First-principles data

crystal & space group & case & method & remark & E_form [eV] \\
\hline
As6Ga5In & P1 & neutral V(Ga) (site 4 of 5), 24-atom cell, from the pure elements & PBE+D3 & doubtful: it includes the strain energy of another functional's geometry & 2.9 \\
ordered Hf0.5Zr0.5Se1.5Te0.5 & P3m1 & neutral V(Hf), 24-atom cell, from the pure elements & PET-OMAD-S (machine-learned potential) & doubtful: it includes the strain energy of another functional's geometry & 4.7 \\
Nb3Te4 & P6_3/m & neutral Te(Nb), 28-atom cell, Nb-rich & PW91 & doubtful: it includes the strain energy of another functional's geometry & 3.2 \\
CsOs2O6 & I41/amd & neutral Cs vacancy, 36-atom cell, from the pure elements & DFT-PBEsol & - & 3.7 \\
B4NbTi3 & Pm & neutral Nb(Ti) (site 2 of 3), under -2.4% of biaxial strain in the (010) plane (on the ordered crystal's own axes), 32-atom cell, from the pure elements & DFT-PBE & - & 0.1 \\
MoPRu & P31m & neutral V(P) (9-fold site), 27-atom cell, from the pure elements & DFT-PBE & - & 3.6 \\
ferroelectric lithium metaniobate & - & neutral V(Nb), 40-atom cell, from the pure elements & DFT-PBE & - & 16.7 \\
ordered W0.5Mo0.5S1.5Te0.5 & P3m1 & neutral S(Mo) (site 1 of 2), 36-atom cell, from the pure elements & MACE-MPA-0+D3(BJ) (machine-learned potential) & - & 5.2 \\
AgAl3Li2O6 & C2/m & neutral V(O) (site 3 of 3), 36-atom cell, from the pure elements & revPBE & doubtful: it includes the strain energy of another functional's geometry & 6.6 \\
ordered ZrS1.5Se0.5 & P3m1 & neutral Se(S) (site 3 of 3), 54-atom cell, from the pure elements & r2SCAN+D3(BJ) & - & 0.5 \\
AsGa3Sb2 & P3m1 & neutral V(As), under +3% of biaxial strain in the (0001) plane ({111} on the underlying cubic axes), 24-atom cell, from the pure elements & DFT (LDA) & - & 2.6 \\
MgCd2ZnO4 & P3m1 & neutral Zn interstitial, 32-atom cell, from the pure elements & DFT (LDA) & doubtful: it includes the strain energy of another functional's geometry & 0.4 \\
O8ScTa2Y & P2 & neutral V(O) (next to 1 Sc, 1 Ta and 1 Y), 24-atom cell, from the pure elements & DFT (LDA) & - & 7.2 \\
C5GeSi6 & P31m & neutral V(C) (site 1 of 2), 36-atom cell, from the pure elements & PET-OMAD-S (machine-learned potential) & - & 3.3 \\
Pb2Sn4Se3Te3 & P2/m & neutral Te-on-Pb antisite (next to 2 Se and 4 Te), 24-atom cell, from the pure elements & revPBE & doubtful: it includes the strain energy of another functional's geometry & 1.5 \\
ordered Sn0.5Ge0.5S0.5Te0.5 & R3m & neutral V(Te), 28-atom cell, from the pure elements & DFT (LDA) & doubtful: it includes the strain energy of another functional's geometry & 2.3 \\
C15 W2Zr & - & neutral V(Zr), 24-atom cell, W-rich & rev-vdW-DF2 & - & 6.1 \\
Co3NiSi8 & Pm-3m & neutral V(Co), 24-atom cell, from the pure elements & DFT (LDA) & - & 3.1 \\
Ge3N4 (trigermanium tetranitride) & I-43d & neutral H(i), 28-atom cell, Ge-rich & PET-OMat-S+D3(BJ) (machine-learned potential) & - & 0.1 \\
Ga3P2As & Cm & neutral Li interstitial, 36-atom cell, from the pure elements & DFT-PBE & - & 0.5 \\
BaO2 (barium dioxide) & Pnma & neutral V(O) (site 1 of 2), 24-atom cell, O-rich & DFT-r2SCAN & - & 0.7 \\
InGaAl2O6 & Cm & neutral O vacancy (next to 2 Al, 1 Ga and 1 In), 30-atom cell, from the pure elements & MACE-MPA-0 (machine-learned potential) & - & 4.9 \\
ordered Ga0.5Al0.5Sb0.25As0.75 & Amm2 & neutral V(As) (site 2 of 2), 48-atom cell, from the pure elements & DFT-PBE & doubtful: it includes the strain energy of another functional's geometry & 3.2 \\
Ge2Si & P3m1 & neutral Si(Ge) (site 3 of 8), 36-atom cell, Si-rich & PET-OMat-S (machine-learned potential) & - & 0.1 \\